Compound; Symmetry; Case; Functional; Remark; Result
4H-silicon carbide; -; complex formed by a Si-on-C antisite and Ga on the Si site, 4H polytype, charge 0, spin 1/2, on the hexagonal site of Si and the quasi-cubic site of C, about Cs symmetry, nucleus: Ga with 3 C at 1.95 to 1.96 Å and 1 Si at 2.29 Å, part of the defect, 2.29 Å from the atom with the most spin; r2SCAN on HSE06 geometries; -; "⁶⁹Ga nuclear quadrupole coupling eQV_zz/h 47.5 MHz; integrated spin magnetization in the atom's Voronoi volume 0.148 electrons"
breakdown of HCOOH* into HCO* and OH* on an Ru(0001) surface carrying a preadsorbed O layer of 9.8 atoms per nm²; -; 1.02 nm² of surface per periodic cell; r2SCAN+rVV10//rev-vdW-DF2; not checked against measurements; surface reaction energy ΔE, each adsorbate in its own cell 0.44 eV
silicon (100) surface (2×1) whose dimers each carry one hydrogen atom and one OH group, with all the groups on the same side of the row; -; "Cl atom (bonded to Ga; one of 3 alike) of intact adsorbed GaCl3, adsorbate coverage of 0.85 per nm²"; r2SCAN+rVV10; the surface is metastable, as it has a lower form; "Cl-Ga bond distance 2.15 Å; vertical position with respect to the top non-H surface atom prior to adsorption 0.8 Å"
YAl₃N₄; #8; Re on the Al site, ordered compound, not a random alloy, Wyckoff site 2a, 4 × N at d_avg = 1.96 Å; DD-RSH-CAM; "spin-orbit coupling matters here, and is left out; less sure for a partly filled d or f shell; a charge may not be stable"; "transition level ε(-2/-1) measured from the VBM 4.10 eV; transition level ε(-2/-1) measured down from the CBM 0.16 eV"
AlCl₃* → AlCl₂* + Cl* on Ir(111) precovered with 4.8 AlCl/nm²; -; 1.03 nm² of surface per periodic cell; RPBE//rev-vdW-DF2; an adsorbed state may be short-lived; barrier height from the adsorbed reactant to the transition state 0.40 eV
polar orthorhombic (Pca21) ZrO2 with Zn on 3.12% of the cation sites and compensating vacancies on 1.56% of the O sites; -; clamped to the polar phase's (001) plane at -2% biaxial strain, in its own lowest orientation, one quasi-random Zr31ZnO63 cell; HSE06 on r2SCAN+rVV10 geometries; not checked against measurements; film energy relative to the polar orthorhombic phase (Pca2_1) film -22.1 meV per formula unit
HZO; #7; complex formed by W on the Hf site and Al on the Hf site, polar orthorhombic phase, Hf and Zr in alternate (001) planes, charge -1, spin 1, about C1 symmetry, nucleus: O with 1 W at 2.06 Å, 1 Hf at 2.13 Å and 1 Zr at 2.14 Å, 2.06 Å from the atom with the most spin; r2SCAN on HSE06 geometries; -; "electric quadrupole interaction constant eQV_zz/h of O-17 2.54 MHz; integrated spin magnetization in the atom's Voronoi volume 0.080 electrons"
amorphous In-Ga-Zn oxide (In:Ga:Zn = 1:1:2); -; "H atom (neighbours Zn at 1.60 Å (which has 3 O), Zn at 1.91 Å (5 O); nearest O at 2.60 and 2.63 Å) at interstitial H (charge -1; as H on metal; nearest metals Zn at 1.6 Å, Zn at 1.9 Å, Ga at 2.5 Å, Zn at 2.6 Å and Ga at 3.0 Å)"; r2SCAN meta-GGA; "such values missed their lab check, which had only other elements; a learned potential made the glass; usually not the lowest form at this charge"; "C_Q(²H) 0.058 MHz; electric-field-gradient (EFG) asymmetry η 0.38"
P42/nmc-phase Hf₀.₅Zr₀.₅O₂ whose cation sites are 6.25% Ba and whose O sites are 3.12% vacant, the vacancies compensating the dopant; -; epitaxially strained to the (001) plane of the polar phase at 0% biaxial strain, in its own lowest-energy orientation, single Hf₁₅Zr₁₅Ba₂O₆₂ SQS; r2SCAN+rVV10; "not checked against measurements; the tetragonal cell is distorted, and is tetragonal only on average"; ⟨ε∞⟩ 4.82
GaAs(100)-(2×2), ending in As dimers with one H each; -; etch step *Ga + *AsH + HCl(g) + H2O(g) → *Ga-Cl + *AsH-H + H2O(g) (HCl splitting its H-Cl bond over Ga and AsH, with H2O as the proton's relay), simulation cell with a 1.28 nm² cross-section parallel to the surface; RPBE//r2SCAN+rVV10; not checked against measurements; "intrinsic activation energy (relative to the adsorbed reactant) 1.03 eV; saddle-point energy relative to the separated reactants 0.97 eV; reverse barrier height referenced to the adsorbed products 1.32 eV"
amorphous Si2N2O with 1.7 NH2, 3.4 OH and 3.4 NH per nm²; -; etch step (*NH)2(*O)SiF + HCl(g) → (*NH)2SiClF + *OH (HCl breaking the Si-O back bond), at the Si that starts bonded to F at 1.59, O at 1.64, N at 1.69 and N at 1.71 Å, whose 1.64 Å bond breaks, 1.18 nm² cell; rev-vdW-DF2//r2SCAN+rVV10; "not checked against measurements; its edge-sharing tetrahedra may be unusually reactive; one patch of a glass that a learned potential made; one site of one small amorphous model; the surface is metastable, as it has a lower form"; ΔE_rxn from isolated reactants to product -0.15 eV
vanadium trialuminide; #139; mode I cleavage on (100), D0₂₂, cut across a 1.87 Å interlayer gap, an V-Al layer exposed on each side; r2SCAN meta-GGA; r2SCAN probably overstates the clean faces' magnetism; "traction at a rigid opening displacement of 1.05 Å 21.9 GPa; traction at a rigid opening displacement of 1.4 Å 16.8 GPa; traction at a rigid opening displacement of 1.9 Å 7.45 GPa; traction at a rigid opening displacement of 2.6 Å 2.59 GPa; traction at a rigid opening displacement of 3.6 Å 0.85 GPa"
(In, La) co-doped layered hexagonal AlN with 8.33% In and 8.33% La on the cation sites, layers held flat; -; cell and ions relaxed to zero stress, single Al₄₀In₄La₄N₄₈ SQS cell; DFT-LDA; not checked against measurements; energy relative to the wurtzite phase 271.3 meV per formula unit
clean monoclinic ZrO₂(1̄11) slab; -; "Si atom (in Br3Si; bonded to 3 Br, and to O of the surface) of reacted SiBr4 (split into Br3Si (on O and Zr) and Br (on Zr)), adsorbate coverage of 0.75 per nm²"; r2SCAN+rVV10; other products may be lower; "shortest Si–Br bond length 2.18 Å; maximum Si–Br bond length 2.23 Å; adsorbate–surface Si–O bond length 1.59 Å; vertical position with respect to the top non-H surface atom prior to adsorption 1.7 Å"
a-InZnO (In:Zn = 1:1); -; O atom (neighbours Zn at 1.86 Å (which has 4 O), Zn at 2.00 Å (4 O), Zn at 2.02 Å (5 O), In at 2.09 Å (5 O)), pristine structure from quench run 6, 1 eV line broadening, absolute energy scale set by the measured peak of ZnO; r2SCAN with a full core hole; "such values missed their lab check; a learned potential made the glass"; "O K-edge absorption onset at a cross section of 0.25 Mb 531.56 eV; E_centroid (O K-edge XAS, 528–548 eV) 538.84 eV; photon energy of the 1st of 2 absorption maxima at the oxygen K edge 535.6 eV; hν at the 2nd of 2 O K-edge absorption maxima 540.0 eV"
surface reaction ZrF₄* + SiCl₃* → ZrF₃* + SiCl₃F* on the Si-terminated ZrSi₂(021) surface (axes c < a < b); -; -; rev-vdW-DF2; this method puts whole depositions too far uphill; surface reaction energy ΔE, each adsorbate in its own cell 0.84 eV
In vacancy in the interface region of HfO₂ on In-terminated InAs(001); -; 6.7 Å into the InAs from interface 2, the lower cation-terminated (001) face of InAs against HfO2, at a site bonded to 4 As; TASK; "one site in one model; the defect moves or rebonds away from this site; a broken-symmetry spin state; the same calculation in HSE06 missed its lab check"; "effective U for charge state 0 -0.24 eV; effective U for charge state -1 -0.37 eV"
near-interface Ge dangling bond with two Si and one Ge back-bonds at SiO₂ on strain-relaxed Si₀.₇₅Ge₀.₂₅(001); -; 0.9 Å into the Si0.75Ge0.25 from interface 1, total charge 0, reaction: Ge• + HCl → Ge-Cl + H; RPBE; "one path at one site in one model; the released atom ends up bonded, not free; an end point may not be fully relaxed; the path dips below its start; the path dips below its end; the products have a lower arrangement; not checked against measurements"; ΔE_rxn -0.11 eV
amorphous oxide with a metal composition of In:Ga:Zn = 1:4:1; -; "O atom (bonded to 1 In, 1 Ga and 2 Zn; 3.13 Å from the defect) at interstitial H (charge -1; as a hydroxyl; nearest metals Ga at 2.4 Å, Ga at 2.6 Å, Zn at 2.7 Å, Ga at 2.8 Å and In at 3.0 Å)"; r2SCAN meta-GGA; "not checked against measurements; a learned potential made the glass; it may ionize in a larger cell; metals trap two of the electrons, and in HSE06 such forms are almost never as stable as charge +1; without the cell's charged background, about 0.2 eV higher per unit of positive charge; with the core hole its sign may differ"; "initial-state O 1s core-level binding energy shift relative to the O average in the defect-free film -0.01 eV; initial-state ΔBE(O 1s) vs. the same atom without the defect -0.01 eV"
a 2-atom Mn cluster on bare β-Mo2N(001); -; lowest form found, unreacted with the surface; r2SCAN+rVV10; "this method missed its lab check; the slab's magnetism may be an artefact"; "energy gain per atom on clustering of isolated adatoms (positive if clustering is favorable) 0.16 eV; energy required to detach a single atom from the cluster onto the bare surface as an isolated adatom 0.32 eV; binding energy per atom relative to free atoms (positive = bound) 3.01 eV"
O vacancy with added H and F near the interface of GeO2 on Ge(001); -; in the amorphous GeO₂, 0.4 Å away from interface 1; r2SCAN meta-GGA; "one site in one model; one charge is only metastable; the same calculation in HSE06 missed its lab check"; "Et − Ev (+2/+1), Ge 0.71 eV; Et − Ev (+2/0), Ge -0.24 eV; Et − Ev (+1/0), Ge -1.20 eV"
O vacancy with added N near the interface of amorphous Al₂O₃ on ZnO(112̄0); -; in the amorphous Al₂O₃, 0.5 Å away from interface 1; HSE06 hybrid DFT; "one site in one model; this method missed its lab check"; isotropic N-14 hyperfine coupling constant of the atom with the largest spin density, charge state +3 21.9 MHz
amorphous oxide with a metal composition of In:Ga:Zn = 2:3:1; -; "O atom (neighbours Zn at 1.91 Å (which has 4 O), In at 2.09 Å (5 O), In at 2.11 Å (5 O); 2.46 Å from the defect) at an O vacancy (charge 0; the missing O was bonded to 2 In and 1 Ga; nearest metals Ga at 1.5 Å, In at 1.7 Å, In at 2.5 Å, Ga at 2.8 Å and Zn at 3.1 Å)"; r2SCAN with half a core hole; "such values missed their lab check; a learned potential made the glass"; "O K-edge onset energy relative to that of the same atom in the defect-free cell 0.01 eV; O K-edge XAS spectral centroid relative to that of the same atom in the absence of the defect -0.31 eV"
aluminum nitride; -; complex formed by Zr on the Al site and Zr on the Al site, charge -1, spin 1/2, about Cs symmetry, nucleus: Al with 4 N at 1.88 to 1.90 Å, 5.4 Å from the atom with the most spin, mean of 2 alike; r2SCAN on HSE06 geometries; -; "aluminum-27 nuclear quadrupole coupling eQV_zz/h 1.72 MHz; integrated spin magnetization in the atom's Voronoi volume 0.002 electrons"
the gas-phase dissociative electron attachment e⁻ + ScEt2(NH2) → ScEt2⁻ + NH2; -; -; CCSD(T)//ωB97X-D3(BJ); "not checked against measurements; spin-contaminated"; thermochemical threshold at 0 K 3.63 eV
cubic boron arsenide; -; complex formed by a B monovacancy and C on the As site, lowest-energy configuration for each charge state; r2SCAN meta-GGA; not checked against measurements; "defect relaxation volume in charge state -2 at EF = E_VBM -12.6 Å³; relaxation volume of the defect with charge -2, electron chemical potential at the CBM -10.3 Å³; (dE_f/dε_∥)_min over orientations, (001) biaxial strain, tension positive, q = -2, EF = E_VBM 146 meV/%; upper bound over defect orientations of the formation energy change per unit tensile biaxial strain in the (001) plane, charge -2, Fermi level at VBM 219 meV/%; lowest slope of formation energy vs. tensile strain among defect orientations, uniaxial stress along [110], charge -2, Fermi level at the valence band maximum 34 meV/%; upper limit over orientations of the formation energy vs. tensile strain slope, uniaxial stress along [110], charge -2, Fermi energy at the valence band edge 181 meV/%"
a-InGaO (In:Ga = 1:2); -; O atom (neighbours Ga at 1.91 Å (which has 5 O), Ga at 2.00 Å (5 O), In at 2.10 Å (5 O)), pristine structure from quench run 3, 1 eV line broadening, absolute energy scale set by the measured peak of ZnO; r2SCAN with a full core hole; "such values missed their lab check; a learned potential made the glass"; "O K-edge absorption onset at a cross section of 0.25 Mb 531.77 eV; E_centroid (O K-edge XAS, 528–548 eV) 538.79 eV; photon energy of the 1st of 5 absorption maxima at the oxygen K edge 533.3 eV; hν at the 2nd of 5 O K-edge absorption maxima 534.9 eV; position of the 3rd of 5 oxygen K-edge X-ray absorption peaks 538.0 eV; energy position of peak 4 of 5 in the O K-edge X-ray absorption near-edge structure 540.8 eV"
Zr; P63/mmc; Ru on Zr's site at the prismatic ⟨a⟩ edge dislocation, Burgers vector 1/3⟨11-20⟩, line along [0001], glide plane (1-100), one defect per 10.2 Å of line; r2SCAN on PBEsol geometries; this method missed its lab check in other metals; binding energy to the dislocation (positive = attractive) 1.52 eV
Si₃H₈* → SiH₃SiH₂* + SiH₃* on the (111) face of NiSi, Ni/Si-terminated, with 1.7 CH₂CHCH₂ nm⁻² preadsorbed; -; 1.16 nm² of surface per periodic cell; harmonic transition-state theory on RPBE//rev-vdW-DF2; "getting through the layer probably has a higher barrier; the saddle is mainly another motion than the bond's breaking"; "log10 of the reverse rate constant in s⁻¹ at 300 °C, per site at unit coverages -5.5; log10 of the reactive uptake coefficient at 300 °C, excluding site blocking by the layer -14.9"
As segregated to the Σ3(110) twist grain boundary of bcc Mo; -; Γ = 1/0.84 atoms/nm²; r2SCAN meta-GGA; this method missed its lab check; E_seg at the most favorable segregation site, relative to a substitutional site in bulk Mo (negative if bound) -0.33 eV
interstitial Ag in organosilicate glass (SiCOH) with a CH3/Si ratio of 2/3; -; in the +2 charge state, mean over the most stable site of each cell; r2SCAN meta-GGA; "this method missed its lab check; the glass is a bond-switching model"; NN distance around Ag 2.20 Å
CH3C(C)NC adsorbed on Al/Co-terminated CoAl(110) precovered with 14.3 Al per nm²; -; 0.91 nm² cell; rev-vdW-DF2; -; "adsorption-induced work function change 0.02 eV; maximum harmonic vibrational wavenumber of the adsorbate 3027 cm^-1"